Simulation summary

We ran DFT (r2SCAN) on the (010) surface of AlBN2 (Pmc21) (20.1 Å film) and found that its surface energy is 3.0 J/m2.